## In₂AlAs₃(112̄0) (P3m1), 4.3 Å slab
revPBE results
VBM depth below vacuum: 5.22 eV

## WN (P6₃mc)
DFT (PBE) results
electronic density of states near the Fermi level (within about 0.4 eV): 0.683 states/eV per atom

## clausthalite (PbSe), (001) slab, 9.3 Å slab
DFT (r2SCAN) results
avg. NN distance rNN: 2.984 angstrom
separation of the film's two opposite outermost atomic planes: 6.027 angstrom
smallest interatomic separation: 2.955 angstrom

## TaNbSb₂O₁₀ (P1)
DFT (PBE) results
electron effective mass m*: 0.68 m0

## AgInCl4 (C2/m), sheet, 2 layers
hybrid DFT (HSE06) results
theoretical bandgap energy: 3.38 eV

## NbP (I41md)
DFT (PBEsol) results
volume: 15.5 A^3/atom

## Al₃Ni₂, (0001) film, ≈10 Å thick, Al → Ti substitution at the outermost Al sites
PW91 results
electronic density of states near the Fermi level (within about 0.2 eV): 0.533 states/eV per atom

## ZrTiSn2S8 (P2)
MACE-MPA-0+D3(BJ) (machine-learned potential) results
remark: without LO-TO splitting
ω_max(Γ): 330 cm⁻¹

## NbCrN (P4/nmm), neutral H interstitial, 24-atom cell, from the pure elements
DFT (PBE) results
formation enthalpy: 0.38 eV

## ZrSSe (P3m1), sheet, 2 layers
PBE+D3(BJ) results
avg. NN distance rNN: 2.598 angstrom
z_max − z_min of the atomic positions: 8.956 angstrom
avg. interlayer spacing: 5.904 angstrom

## SnGeS4 (P2/m), sheet, 2 layers
DFT-LDA results
VBM depth below vacuum: 6.62 eV

## 1T-TiSe₂ (P3̄m1), sheet, 1-layer slab
PBE+D3(BJ) results
work function Φ: 5.29 eV

## Pt₂Si₃(0001) (P6₃/mmc), 6.0 Å slab
DFT (PBEsol) results
surface formation energy: 1.37 J/m2

## CuAl₅ (P3̄m1), V_{Cu}⁰ defect, 48-atom cell, Al-rich growth conditions
DFT (PBEsol) results
formation enthalpy: 0.60 eV

## Ti₂MoAl(110) (Fm3̄m), 8.9 Å slab
DFT-LDA results
work function Φ: 4.68 eV

## Re3S4Cl (P-1)
PBE+D3(BJ) results
volume: 20.0 A^3/atom